[r2SCAN meta-GGA] Rb2Na4Be2O5 (space group P42/mnm, #136): distance to the next valence band = 0.00 eV
[r²SCAN+rVV10] Cs4RbNaAs2 (space group P-6m2, #187): distance to the next valence band = 0.22 eV
[r²SCAN+rVV10] C4H6HgN8S2 (space group P21/c, #14): distance to the next valence band = 0.10 eV
[r2SCAN meta-GGA] KPtAgH6 (space group P312, #149): distance to the next valence band = 0.00 eV
[r²SCAN+rVV10] CsRbAl2Br8 (space group R-3, #148): distance to the next valence band = 0.00 eV
[r2SCAN meta-GGA] lithium tantalate (LiTaO3) (space group Cmcm, #63): distance to the next valence band = 0.08 eV
[r2SCAN meta-GGA] Na10CaSi12 (space group I-43m, #217): distance to the next valence band = 0.00 eV
[r2SCAN meta-GGA] molybdenum trioxide (MoO3) (space group P63/m, #176): distance to the next valence band = 0.00 eV
[r2SCAN meta-GGA] Cs3Ca2HgF9 (space group P-3m1, #164): distance to the next valence band = 0.00 eV
[r²SCAN+rVV10] SrAg2SiSe3S (space group P1, #1): distance to the next valence band = 1.68 eV
[r²SCAN+rVV10] C12H20MgN2 (space group P-1): distance to the next valence band = 0.09 eV
[r²SCAN+rVV10] Cs4HgP2S8 (space group P-1, #2): distance to the next valence band = 0.03 eV
[r²SCAN+rVV10] Tl2BaThS4 (space group P2/m): distance to the next valence band = 0.84 eV
[r²SCAN+rVV10] CsPrZnTe3 (space group Cmcm, #63): distance to the next valence band = 0.02 eV
[r2SCAN meta-GGA] monoclinic niobium oxyphosphate: distance to the next valence band = 0.00 eV
[r2SCAN meta-GGA] NaZnInF4 (space group P21/m): distance to the next valence band = 0.66 eV